Crystal & Case & Functional & Remark & Energy of the transition state less that on the clean surface, both relative to the gas [eV] \\
\hline
reaction Rh(C2H4)2(Cp)* → Rh(cyclo[CCHCHCHCH])(C2H4)2* + H* on Rh(211) precovered with 7.9 O per nm² & supercell area of 1.78 nm² & RPBE//rev-vdW-DF2 & the barrier may be too high, as the path starts above the reactants' lowest state; the clean surface was searched harder than the layer; the clean surface's value is doubtful & 2.97 \\
splitting of adsorbed H$_2$ into 2 adsorbed hydrogen atoms on the molybdenum (110) surface bearing 2.3 acetylacetonate groups per square nanometer & 1.75 nm² cell, acac: acetylacetonate & RPBE//rev-vdW-DF2 & the layer has a lower arrangement that the search missed; the clean surface's cell may differ in width & 0.08 \\
step HCOOH* → COOH* + H* on p-cymene-precovered Ru(0001) (0.6 p-cymene/nm²) & 1.59 nm² cell, cymene: p-cymene & rev-vdW-DF2 & this method missed its lab check on clean surfaces' barriers; the clean surface's cell may differ in width & 0.09 \\
reaction Ir(MeCp)(chd)* → Ir(cyclo[CH2CHCHCHCHCH])(MeCp)* + H* on Ir(211) precovered with 1.6 (MeCp) per nm² & 1.82 nm² cell, chd: 1,3-cyclohexadiene & r2SCAN+rVV10//rev-vdW-DF2 & the same calculation in rev-vdW-DF2 missed its lab check on clean surfaces' barriers; the clean surface's value is doubtful; it binds differently on the clean surface & 1.56 \\